We ran DFT (LDA) on Mo2CrS2Se4 (space group P3m1) (-2% biaxial strain in the (0001) plane) (remark: not the ground state; doubtful) and found that its atomic volume is 18.0 Å³ per atom.